DFT results

* Ti3Au2Zn4 in C2/m: DFT-r2SCAN cell volume per atom 15.7 Å3/atom
* TbBi2O4I in P4/mmm: DFT-r2SCAN incompressibility 73 GPa
* Hf2FePdBi2 in I-42d: r²SCAN shifted to the HSE06 gap calculated excess of the optical onset over the energy gap 0.18 eV, direct-transition absorption onset at α = 10 × 10⁴ cm⁻¹ 1.77 eV, direct-transition absorption coefficient α(589 nm) 37 per μm, ideal solar cell efficiency for a 0.5 μm thick absorber with direct absorption only 27.8 %
* C14H10ClN3S2 in P21: r²SCAN+rVV10 C46 -1.8 GPa
* Li3HoEr2Te6 in C2/m: r²SCAN+rVV10 shifted to the HSE06 gap refractive index at 589 nm normal to the ab plane 2.94, a-axis refractive index at 589 nm 3.20, refractive index at 589 nm for light polarized along b 3.20
* CaGe2F6 in C2/c: DFT-r2SCAN hole mass m_h at 9 degrees from [101] 1.2 mₑ, hole mass m_h at 8 degrees from [10−1] 3.7 mₑ, hole effective mass along the b axis 15 mₑ
* MgMnSb in Pnma: DFT-r2SCAN bulk resistivity times mean free path along the axis where the product is largest 67.9 ×10⁻¹⁶ Ω m²
* La2FeSbO7 in Imma: DFT-r2SCAN critical temperature for antiferromagnetic order 138 K, T_MF 296 K, T_CW -276 K, magnon bandwidth 33 meV, speed of the fastest magnons 17 km/s, minimum magnon velocity v_min 6.9 km/s
* CaOBr2 in Cm: DFT-r2SCAN average QTAIM atomic volume of Ca 12.9 Å^3, average QTAIM atomic volume of O 15.3 Å^3, average QTAIM atomic volume of Br 34.2 Å^3
* Cu2HfTe2Se in C2/m: r²SCAN shifted to the HSE06 gap calculated excess of the optical onset over the energy gap 0.21 eV, direct-transition absorption onset at α = 10 × 10⁴ cm⁻¹ 1.85 eV, direct-transition absorption coefficient α(589 nm) 15 per μm, ideal solar cell efficiency for a 0.5 μm thick absorber with direct absorption only 24.2 %
* C18H14N2O5 in Cmc2_1: r²SCAN+rVV10 first-neighbor distance r(C–H) 1.08 Å, first-neighbor distance r(C–O) 1.21 Å, first-neighbor distance r(C–N) 1.30 Å, closest C–C contact distance 1.38 Å
* Hf2Fe3Sn in P6_3/mmc: DFT-r2SCAN hafnium electric field gradient (V_zz) -7.83 ×10²¹ V/m², electric field gradient asymmetry η at the hafnium nucleus 0.00, modulus of the hafnium nuclear quadrupole coupling e²Qq/h 638 MHz, highest nuclear quadrupole resonance frequency of hafnium 137 MHz, iron electric field gradient (V_zz) -3.55 ×10²¹ V/m², electric field gradient asymmetry η at the iron nucleus 0.53